Computed values

Crystal & Space group & Case & Method & Remark & Result \\
\hline
polar orthorhombic (Pca21) ZrO$_2$ with Ba on 3.12% of the cation sites and Mo on 3.12% of the cation sites & - & zero stress, single Zr$_{30}$BaMoO$_{64}$ SQS cell, homogeneous polarization switching with polar and spacer layers interchanged & r2SCAN+rVV10 & not checked against measurements & polarisation switching barrier 27.0 meV per formula unit; ΔE between final and initial polarization states, E$_{final}$ − E$_{initial}$, with dopants kept on their original sites 1.0 meV per formula unit; P$_{sp}$ (half the switching charge along c) 51.6 μC cm⁻² \\
the aqueous cleavage of the Al-P bond of Al(OH)2(H2O)-PH2 (a cluster model of AlP) by H3PO4 & - & 3 further explicit waters, etchant at 1 mol/L, a path on which the metal first binds the new group & LC-ωPBE-D3(BJ)/SMD//B3LYP-D4 & this method missed its lab check; the change with temperature is unreliable; the metal has fewer neighbors than in many solids, so may react far more easily than its film; the metal may hold too few waters; ωB97M-V's barriers on metals are below measured ones & per-bond log10 TST rate (rate in s⁻¹) for 1 M etchant at T = 80 °C 9.7; per-bond log10 TST rate (rate in s⁻¹) for 1 M etchant at T = 160 °C 9.5 \\
reaction Ru(C6H6)(tmm)* → Ru(CH2C(CH)CH2)(C6H6)* + H* on Ru(0001) precovered with 10.1 O per nm² & - & 1.59 nm² cell, tmm: trimethylenemethane & r2SCAN+rVV10//rev-vdW-DF2 & the same calculation in rev-vdW-DF2 missed its lab check on clean surfaces' barriers & forward activation barrier from the adsorbed reactant 1.14 eV; difference in gas-referenced transition-state energy between the covered and clean surfaces (covered − clean) 1.19 eV \\
MgZn7Se8 & F-43m & N on Se's site, an ordered alloy, on the 16e site with 3 Zn + 1 Mg neighbours at a mean 2.47 Å & HSE06 + a hydrogenic model with r2SCAN's band mass & the host's gap may be too narrow; not checked against measurements & (0/-1) defect level above the top of the valence band 0.13 eV; (0/-1) defect level below the bottom of the conduction band 2.37 eV \\